First-principles data

* Co2Sc2O7 (I41/a): r2SCAN+U heat of formation -2.28 eV/atom
* K₂CePuS₄ (P2/m): r2SCAN+rVV10 hole effective mass along b 20 m_0
* K3Cr4O12(PO4) (Cc): r2SCAN shifted to the HSE06 gap direct absorption edge (α = 1 μm⁻¹) 4.39 eV, calculated absorption onset relative to the band gap 0.01 eV, direct absorption edge (α = 10 μm⁻¹) 4.55 eV, coefficient of direct absorption for 589 nm light 0.00 per μm, η_max of an ideal 0.5 μm thick solar cell (direct transitions only) 0.0 %
* Ba₂Pd₄CuSb₃ (P4̄m2): r2SCAN meta-GGA reflectance (λ = 450 nm) 32 %, reflectance (λ = 550 nm) 44 %, reflectance (λ = 633 nm) 47 %, reflectance (λ = 650 nm) 47 %
* Sr₇Ca₅ (Cmmm): r2SCAN meta-GGA G-modulus 7.4 GPa, Young's modulus 18.9 GPa, Poisson ratio 0.28, density ρ 2.24 g/cm³, incompressibility K 14.0 GPa, universal anisotropy 6.9
* Pb₆O(BO₃)₃F (Pbcm): r2SCAN meta-GGA per-atom electron population of the occupied Pb(6s) states 1.8, lead 6s band centre (filled states only, valence band top at zero) -5.49 eV, per-atom electron population of the occupied Pb(6p) states 1.0, lead 6p band centre (filled states only, valence band top at zero) -2.81 eV, per-atom electron population of the occupied B(2p) states 1.0, boron 2p band centre (filled states only, valence band top at zero) -4.42 eV
* MgNi₄P₃ (P4/mmm): r2SCAN meta-GGA hyperbolic bandwidth 0.00 eV, average imaginary part of the interband relative permittivity (800–2500 nm) 28
* GdOs₂CP (Cmcm): r2SCAN meta-GGA elastic stiffness C44 56.0 GPa, elastic stiffness C55 75.9 GPa, elastic stiffness C66 77.3 GPa